Simulation summary

formula & system & method & remark & result \\
\hline
Br_Se-doped wurtzite CdSe (P63mc, 2.78% of Se sites, 4.9×10²⁰ cm⁻³) & periodic array of neutral dopants, at the undoped r2SCAN+rVV10 lattice, no spin-orbit coupling & r2SCAN meta-GGA & the same calculation in HSE06 missed its lab check & calculated change in the band gap (undoped host with as many electrons in jellium) -0.014 eV; rise of the absorption edge (undoped host with as many electrons in jellium) 1.230 eV; optical effective mass (undoped host with as many electrons in jellium) 0.332 m_e; unscreened plasma energy (undoped host with as many electrons in jellium) 1.42 eV \\
diamond (Fd-3m structure) in which antimony substitutes for 0.781% of the carbon atoms (1.4×10²¹ impurities per cubic centimeter) & periodic array of neutral dopants, at the undoped r2SCAN lattice, no spin-orbit coupling & TASK on r2SCAN geometries & the same calculation in HSE06 missed its lab check & calculated change in the band gap (undoped host with as many electrons in jellium) -0.009 eV; optical effective mass (undoped host with as many electrons in jellium) 0.385 m_e; unscreened plasma energy (undoped host with as many electrons in jellium) 2.23 eV \\
P6_3mc InN with a substitutional Se_N concentration of 4.5×10²⁰ cm⁻³ (1.39% of N sites) & periodic array of neutral dopants, at the undoped r2SCAN lattice, no spin-orbit coupling & LAK on r2SCAN geometries & the same calculation in HSE06 missed its lab check & calculated change in the band gap (undoped host with as many electrons in jellium) -0.009 eV; rise of the absorption edge (undoped host with as many electrons in jellium) 1.274 eV; optical effective mass (undoped host with as many electrons in jellium) 0.325 m_e; unscreened plasma energy (undoped host with as many electrons in jellium) 1.37 eV \\
In2O3 (Ia-3) doped on O sites at an atomic ratio Br/(Br + O) = 4.17% (1.9×10²¹ cm⁻³) & periodic array of neutral dopants, at the undoped r2SCAN lattice, no spin-orbit coupling & LAK on r2SCAN geometries & the same calculation in HSE06 missed its lab check & calculated change in the band gap (undoped host with as many electrons in jellium) -0.014 eV; rise of the absorption edge (undoped host with as many electrons in jellium) 1.671 eV; optical effective mass (undoped host with as many electrons in jellium) 0.462 m_e; unscreened plasma energy (undoped host with as many electrons in jellium) 2.39 eV \\
cubic SrTiO3 (Pm-3m) with W on 3.7% of the Ti sites (6.2×10²⁰ cm⁻³) & periodic array of neutral dopants, at the undoped r2SCAN lattice, no spin-orbit coupling & r2SCAN meta-GGA & the same calculation in HSE06 missed its lab check & calculated change in the band gap (undoped host with as many electrons in jellium) 0.104 eV; optical effective mass (undoped host with as many electrons in jellium) 0.747 m_e; unscreened plasma energy (undoped host with as many electrons in jellium) 1.51 eV \\
Ga-site-doped GaN (P63mc, [Hf]/([Hf]+[Ga]) = 6.25%, N_Hf = 2.7×10²¹ cm⁻³) & periodic array of neutral dopants, at the undoped r2SCAN lattice, no spin-orbit coupling & LAK on r2SCAN geometries & the same calculation in HSE06 missed its lab check & calculated change in the band gap (undoped host with as many electrons in jellium) -0.051 eV; rise of the absorption edge (undoped host with as many electrons in jellium) 2.135 eV; optical effective mass (undoped host with as many electrons in jellium) 0.625 m_e; unscreened plasma energy (undoped host with as many electrons in jellium) 2.46 eV \\
ZnSe (F-43m) with As on 6.25% of the Se sites (1.4×10²¹ cm⁻³) & periodic array of neutral dopants, at the undoped r2SCAN lattice, no spin-orbit coupling & TASK on r2SCAN geometries & the same calculation in HSE06 missed its lab check & calculated change in the band gap (undoped host with as many holes in jellium) 0.046 eV; rise of the absorption edge (undoped host with as many holes in jellium) 0.470 eV; optical effective mass (undoped host with as many holes in jellium) 0.723 m_e; unscreened plasma energy (undoped host with as many holes in jellium) 1.62 eV \\
Br_S-doped wurtzite CdS (P63mc, 2.78% of S sites, 5.5×10²⁰ cm⁻³) & periodic array of neutral dopants, at the undoped r2SCAN+rVV10 lattice, no spin-orbit coupling & TASK on r2SCAN geometries & the same calculation in HSE06 missed its lab check & calculated change in the band gap (undoped host with as many electrons in jellium) -0.049 eV; rise of the absorption edge (undoped host with as many electrons in jellium) 0.926 eV; optical effective mass (undoped host with as many electrons in jellium) 0.394 m_e; unscreened plasma energy (undoped host with as many electrons in jellium) 1.39 eV \\
Zn-doped InSb (F-43m, 2.3×10²⁰ cm⁻³, 1.56% of In sites substituted) & periodic array of neutral dopants, at the undoped r2SCAN+rVV10 lattice, no spin-orbit coupling & LAK on r2SCAN geometries & the same calculation in HSE06 missed its lab check & calculated change in the band gap (undoped host with as many holes in jellium) -0.001 eV; rise of the absorption edge (undoped host with as many holes in jellium) 0.268 eV; optical effective mass (undoped host with as many holes in jellium) 0.371 m_e; unscreened plasma energy (undoped host with as many holes in jellium) 0.915 eV \\
3C polytype of SiC (F-43m) with selenium substituting for 6.25% of the carbon at a dopant density of 3.0×10²¹ cm⁻³ & periodic array of neutral dopants, at the undoped r2SCAN lattice, no spin-orbit coupling & TASK on r2SCAN geometries & the same calculation in HSE06 missed its lab check & calculated change in the band gap (undoped host with as many electrons in jellium) -0.166 eV; optical effective mass (undoped host with as many electrons in jellium) 0.426 m_e; unscreened plasma energy (undoped host with as many electrons in jellium) 4.43 eV \\